Formula & Space group & System & Theory & Mean distance to the nearest neighbour [Å] & Mean distance from the Sn site to its first shell of neighbours [Å] \\
\hline
Sn$_{4}$S$_{2}$SeTe & Pm & constrained to the Ge$_{4}$S$_{2}$SeTe lattice & rev-vdW-DF2 & 2.660 & 2.672 \\